DFT results

At the PBEsol level, SrZnC2O6 [R-3] shows an elastic constant C13 of 66.25 GPa, an elastic constant C33 of 98.51 GPa, an elastic constant C44 of 31.44 GPa, a Voigt-Reuss-Hill Poisson ratio ν_VRH of 0.349, a polycrystalline P-wave velocity of 5.870 km/s and a shear sound speed (polycrystalline) of 2.825 km/s.
According to HISS, TiCuAl2 [P4/mmm] has an elastic constant C13 of 87.35 GPa, an elastic constant C33 of 195.0 GPa, an elastic constant C44 of 104.4 GPa, a Voigt-Reuss-Hill Poisson ratio ν_VRH of 0.237, a polycrystalline P-wave velocity of 7.011 km/s and a shear sound speed (polycrystalline) of 4.117 km/s.
According to PBEsol, YScZnAg [P4mm] has an elastic constant C13 of 65.02 GPa, an elastic constant C33 of 107.8 GPa, an elastic constant C44 of 42.56 GPa, a direction-averaged Drude plasma frequency of 3.121 eV, an intraband plasma energy for polarisation parallel to the basal plane of 3.496 eV and a free-carrier plasma energy in the c direction of 2.186 eV.
According to PBEsol, V2InN [R-3m] has an elastic constant C13 of 111.1 GPa, an elastic constant C33 of 279.7 GPa, an elastic constant C44 of 51.93 GPa, a direction-averaged Drude plasma frequency of 4.834 eV, an intraband plasma energy for polarisation parallel to the basal plane of 4.812 eV and a free-carrier plasma energy in the c direction of 4.877 eV.
According to PBEsol, Cu1 Hf1 Ni2 [I4/mmm] has an elastic constant C13 of 145.3 GPa, an elastic constant C33 of 267.5 GPa, an elastic constant C44 of 94.65 GPa, a direction-averaged Drude plasma frequency of 4.547 eV, an intraband plasma energy for polarisation parallel to the basal plane of 4.489 eV and a free-carrier plasma energy in the c direction of 4.661 eV.
According to PBEsol+D3(BJ), Ca1 Cs1 H4 Rb1 [I4mm] has an elastic constant C13 of 7.77 GPa, an elastic constant C33 of 41.63 GPa, an elastic constant C44 of 7.81 GPa, a Voigt-Reuss-Hill Poisson ratio ν_VRH of 0.239, a polycrystalline P-wave velocity of 3.477 km/s and a shear sound speed (polycrystalline) of 2.035 km/s.
At the LDA level, Al2 Rh1 Ti1 [P-6m2] shows an elastic constant C13 of 114.9 GPa, an elastic constant C33 of 276.3 GPa, an elastic constant C44 of 100.9 GPa, a Voigt-Reuss-Hill Poisson ratio ν_VRH of 0.277, a polycrystalline P-wave velocity of 6.535 km/s and a shear sound speed (polycrystalline) of 3.627 km/s.
At the PBEsol level, LiAlTe2 (lithium aluminum telluride) [P-3m1] shows an elastic constant C13 of 18.55 GPa, an elastic constant C33 of 58.29 GPa, an elastic constant C44 of 18.21 GPa, a Voigt-Reuss-Hill Poisson ratio ν_VRH of 0.260, a polycrystalline P-wave velocity of 3.757 km/s and a shear sound speed (polycrystalline) of 2.140 km/s.
According to PBEsol, Ga2 Mg1 Nb1 [P4/mmm] has an elastic constant C13 of 87.98 GPa, an elastic constant C33 of 178.5 GPa, an elastic constant C44 of 74.89 GPa, a direction-averaged Drude plasma frequency of 5.722 eV, an intraband plasma energy for polarisation parallel to the basal plane of 5.534 eV and a free-carrier plasma energy in the c direction of 6.080 eV.
According to PBEsol, Au1 La2 Li1 O2 Te2 [P-4m2] has an elastic constant C13 of 47.63 GPa, an elastic constant C33 of 76.91 GPa, an elastic constant C44 of 29.44 GPa, a Voigt-Reuss-Hill Poisson ratio ν_VRH of 0.294, a polycrystalline P-wave velocity of 3.798 km/s and a shear sound speed (polycrystalline) of 2.053 km/s.
According to PBEsol, Fe3 Mg1 Sn2 [P6/mmm] has an elastic constant C13 of 53.81 GPa, an elastic constant C33 of 246.3 GPa, an elastic constant C44 of 55.42 GPa, a highest spin magnetic moment among all atomic sites of 1.902 μ_B, a Voigt-Reuss-Hill Poisson ratio ν_VRH of 0.280 and a polycrystalline P-wave velocity of 5.197 km/s.
At the HSE06 level, Mg1 Pd2 Sr1 [R-3m] shows an elastic constant C13 of 23.58 GPa, an elastic constant C33 of 65.94 GPa, an elastic constant C44 of 18.13 GPa, a Voigt-Reuss-Hill Poisson ratio ν_VRH of 0.283, a polycrystalline P-wave velocity of 3.629 km/s and a shear sound speed (polycrystalline) of 1.998 km/s.
According to BEEF-vdW, ScAgS2 [P-3m1] has an elastic constant C13 of 39.60 GPa, an elastic constant C33 of 105.4 GPa, an elastic constant C44 of 2.46 GPa, a Voigt-Reuss-Hill Poisson ratio ν_VRH of 0.406, a polycrystalline P-wave velocity of 4.260 km/s and a shear sound speed (polycrystalline) of 1.695 km/s.
At the PBEsol level, Pd1 Sr2 [I4/mmm] shows an elastic constant C13 of 12.16 GPa, an elastic constant C33 of 37.69 GPa, an elastic constant C44 of 10.10 GPa, a Voigt-Reuss-Hill Poisson ratio ν_VRH of 0.279, a polycrystalline P-wave velocity of 2.966 km/s and a shear sound speed (polycrystalline) of 1.643 km/s.
At the HISS+SOC level, C2 Cu1 Na1 [P4/mmm] shows an elastic constant C13 of 2.01 GPa, an elastic constant C33 of 415.5 GPa, an elastic constant C44 of 3.42 GPa and a Voigt-Reuss-Hill Poisson ratio ν_VRH of 0.286.
According to PBEsol, LiAlS2 (lithium aluminum disulfide) [I-42d] has an elastic constant C13 of 42.47 GPa, an elastic constant C33 of 62.86 GPa, an elastic constant C44 of 33.75 GPa, a Voigt-Reuss-Hill Poisson ratio ν_VRH of 0.306, a polycrystalline P-wave velocity of 6.048 km/s and a shear sound speed (polycrystalline) of 3.199 km/s.
According to PBEsol, Ni2 O7 Pb1 Sn2 [I4/mmm] (remark: not the ground state) has an elastic constant C13 of 93.59 GPa, an elastic constant C33 of 256.8 GPa, an elastic constant C44 of 53.91 GPa, a highest spin magnetic moment among all atomic sites of 1.474 μ_B, a Voigt-Reuss-Hill Poisson ratio ν_VRH of 0.316 and a polycrystalline P-wave velocity of 5.638 km/s.
At the HSE06 level, Mo1 Pd3 [I4/mmm] shows an elastic constant C13 of 180.5 GPa, an elastic constant C33 of 327.2 GPa, an elastic constant C44 of 128.7 GPa, a Voigt-Reuss-Hill Poisson ratio ν_VRH of 0.316, a polycrystalline P-wave velocity of 5.577 km/s and a shear sound speed (polycrystalline) of 2.890 km/s.
At the rev-vdW-DF2 level, Ag1 Ba2 [I4/mmm] shows an elastic constant C13 of 8.82 GPa, an elastic constant C33 of 26.85 GPa, an elastic constant C44 of 9.51 GPa, a Voigt-Reuss-Hill Poisson ratio ν_VRH of 0.250, a polycrystalline P-wave velocity of 2.444 km/s and a shear sound speed (polycrystalline) of 1.412 km/s.
According to PBEsol, Lu1 Mg1 N1 O1 [P4/mmm] has an elastic constant C13 of 88.36 GPa, an elastic constant C33 of 373.4 GPa, an elastic constant C44 of 132.2 GPa, a Voigt-Reuss-Hill Poisson ratio ν_VRH of 0.190, a polycrystalline P-wave velocity of 6.494 km/s and a shear sound speed (polycrystalline) of 4.016 km/s.
According to r²SCAN, In3BP4 [P-4m2] has an elastic constant C13 of 61.09 GPa, an elastic constant C33 of 141.2 GPa, an elastic constant C44 of 46.35 GPa, a Voigt-Reuss-Hill Poisson ratio ν_VRH of 0.288, a Vickers hardness predicted by an empirical model of 5.968 GPa and a polycrystalline P-wave velocity of 5.386 km/s.
According to vdW-DF-cx, I2 S1 Sr2 [R-3m] has an elastic constant C13 of 9.26 GPa, an elastic constant C33 of 25.28 GPa, an elastic constant C44 of 8.46 GPa and a Voigt-Reuss-Hill Poisson ratio ν_VRH of 0.243.
According to HSE06, Sn1 Ti2 Zn1 [P4/mmm] has an elastic constant C13 of 81.59 GPa, an elastic constant C33 of 189.9 GPa, an elastic constant C44 of 103.4 GPa, a Voigt-Reuss-Hill Poisson ratio ν_VRH of 0.236, a polycrystalline P-wave velocity of 5.654 km/s and a shear sound speed (polycrystalline) of 3.324 km/s.
At the rVV10 level, Bi2 Ca1 S4 [R-3m] shows an elastic constant C13 of 24.60 GPa, an elastic constant C33 of 48.60 GPa, an elastic constant C44 of 23.13 GPa and a Voigt-Reuss-Hill Poisson ratio ν_VRH of 0.253.
At the PBEsol level, Ag1 In1 Mg2 Se4 [I-42m] shows an elastic constant C13 of 44.06 GPa, an elastic constant C33 of 58.07 GPa, an elastic constant C44 of 20.28 GPa, a Voigt-Reuss-Hill Poisson ratio ν_VRH of 0.370, a polycrystalline P-wave velocity of 3.886 km/s and a shear sound speed (polycrystalline) of 1.763 km/s.
According to PBEsol, NiAu2In [P4/mmm] has an elastic constant C13 of 140.8 GPa, an elastic constant C33 of 185.0 GPa, an elastic constant C44 of 44.56 GPa, a direction-averaged Drude plasma frequency of 5.873 eV, an intraband plasma energy for polarisation parallel to the basal plane of 6.279 eV and a free-carrier plasma energy in the c direction of 4.962 eV.
According to LDA, Cd1 Cu2 I4 [I-42m] has an elastic constant C13 of 20.05 GPa, an elastic constant C33 of 30.56 GPa, an elastic constant C44 of 14.15 GPa, a Voigt-Reuss-Hill Poisson ratio ν_VRH of 0.311, a polycrystalline P-wave velocity of 2.674 km/s and a shear sound speed (polycrystalline) of 1.401 km/s.
According to PBEsol, Cu1 Hf1 Ir2 [I4/mmm] has an elastic constant C13 of 211.2 GPa, an elastic constant C33 of 311.6 GPa, an elastic constant C44 of 110.8 GPa, a direction-averaged Drude plasma frequency of 5.194 eV, an intraband plasma energy for polarisation parallel to the basal plane of 5.463 eV and a free-carrier plasma energy in the c direction of 4.608 eV.
According to PBEsol, Sr2GeSiN4 [I-4] has an elastic constant C13 of 93.82 GPa, an elastic constant C33 of 125.7 GPa, an elastic constant C44 of 83.87 GPa, a Voigt-Reuss-Hill Poisson ratio ν_VRH of 0.278, a polycrystalline P-wave velocity of 6.503 km/s and a shear sound speed (polycrystalline) of 3.606 km/s.
At the PBEsol level, Al1 Ca1 Ga1 S4 [P4/nbm] shows an elastic constant C13 of 19.26 GPa, an elastic constant C33 of 133.5 GPa, an elastic constant C44 of 24.16 GPa, a Voigt-Reuss-Hill Poisson ratio ν_VRH of 0.246, a polycrystalline P-wave velocity of 5.147 km/s and a shear sound speed (polycrystalline) of 2.989 km/s.
At the PBEsol level, Cu2 Eu2 Ge1 Si1 [P-6m2] shows an elastic constant C13 of 52.85 GPa, an elastic constant C33 of 70.43 GPa, an elastic constant C44 of 45.45 GPa, a highest spin magnetic moment among all atomic sites of 6.602 μ_B, a Voigt-Reuss-Hill Poisson ratio ν_VRH of 0.273 and a polycrystalline P-wave velocity of 4.099 km/s.
At the PBEsol level, Be2 P4 Si1 Sn1 [I-4] shows an elastic constant C13 of 58.10 GPa, an elastic constant C33 of 143.8 GPa, an elastic constant C44 of 71.23 GPa, a Voigt-Reuss-Hill Poisson ratio ν_VRH of 0.225, a polycrystalline P-wave velocity of 7.030 km/s and a shear sound speed (polycrystalline) of 4.187 km/s.